* Cd3HgS2Te2 (R3m): r2SCAN (remark: doubtful) mean lattice thermal conductivity at 300 K 1.181 W/(m K), lattice thermal conductivity along the c axis at 300 K 0.600 W/(m K), mean lattice thermal conductivity at 300 K with a single isotope of each element 1.191 W/(m K)
* Y2NbVO8 (I-4, no. 82): r2SCAN mean lattice thermal conductivity at 300 K 4.368 W/(m K), lattice thermal conductivity across the c axis at 300 K 4.782 W/(m K), lattice thermal conductivity along the c axis at 300 K 3.538 W/(m K), mean lattice thermal conductivity at 300 K with a single isotope of each element 4.369 W/(m K)
* ordered Ge0.25Sn0.75O2 (Pmmm, no. 47): PET-OMat-S (machine-learned potential) mean lattice thermal conductivity at 300 K 16.24 W/(m K), mean lattice thermal conductivity at 300 K with a single isotope of each element 16.75 W/(m K)
* ordered GaAs0.5Sb0.5 (P-4m2, no. 115), biaxial ε_∥ = +1.5%, (001) plane: PET-OMAD-S+D3(BJ) (machine-learned potential) mean lattice thermal conductivity at 300 K 16.05 W/(m K), lattice thermal conductivity across the c axis at 300 K 17.06 W/(m K), lattice thermal conductivity along the c axis at 300 K 14.03 W/(m K), mean lattice thermal conductivity at 300 K with a single isotope of each element 16.30 W/(m K)
* GaAl5P6 (C222, no. 21): PET-MAD-S 1.6+D3(BJ) (machine-learned potential) mean lattice thermal conductivity at 300 K 48.27 W/(m K), mean lattice thermal conductivity at 300 K with a single isotope of each element 49.29 W/(m K)
* Rb2Mg2AsSb (P4mm): r2SCAN (remark: doubtful) mean lattice thermal conductivity at 300 K 2.442 W/(m K), lattice thermal conductivity across the c axis at 300 K 3.202 W/(m K), lattice thermal conductivity along the c axis at 300 K 0.921 W/(m K), mean lattice thermal conductivity at 300 K with a single isotope of each element 2.476 W/(m K)
* BeZn3Te4 (I-42m, no. 121): PET-OMat-S+D3(BJ) (machine-learned potential) mean lattice thermal conductivity at 300 K 14.79 W/(m K), lattice thermal conductivity across the c axis at 300 K 15.33 W/(m K), lattice thermal conductivity along the c axis at 300 K 13.71 W/(m K), mean lattice thermal conductivity at 300 K with a single isotope of each element 15.40 W/(m K)
* ferroelectric lithium niobate (R3c, no. 161): r2SCAN mean lattice thermal conductivity at 300 K 4.732 W/(m K), lattice thermal conductivity across the c axis at 300 K 4.285 W/(m K), lattice thermal conductivity along the c axis at 300 K 5.626 W/(m K), mean lattice thermal conductivity at 300 K with a single isotope of each element 4.742 W/(m K); vs experiment: thermal conductivity 4.18 W/(m K), thermal conductivity 4.5 W/(m K) (single crystal, in the basal plane, 300 K), thermal conductivity 4.4 W/(m K) (single crystal, along c, 300 K)
* gallium antimonide (GaSb): PBEsol mean lattice thermal conductivity at 300 K 31.31 W/(m K), mean lattice thermal conductivity at 300 K with a single isotope of each element 32.15 W/(m K); vs experiment: thermal conductivity 0.35 W/(cm K) (cubic, 298 K)
* Cd3Se2Te (Imm2): PET-MAD-S 1.6 (machine-learned potential) mean lattice thermal conductivity at 300 K 4.833 W/(m K), mean lattice thermal conductivity at 300 K with a single isotope of each element 4.896 W/(m K)
* rock-salt MgSe (Fm-3m): r2SCAN mean lattice thermal conductivity at 300 K 11.64 W/(m K), mean lattice thermal conductivity at 300 K with a single isotope of each element 12.03 W/(m K)
* Y2O2Se (P-3m1), -1% uniaxial strain along [11-20]: PET-OMAD-S (machine-learned potential) mean lattice thermal conductivity at 300 K 14.71 W/(m K), lattice thermal conductivity across the c axis at 300 K 15.55 W/(m K), lattice thermal conductivity along the c axis at 300 K 13.01 W/(m K), mean lattice thermal conductivity at 300 K with a single isotope of each element 15.25 W/(m K)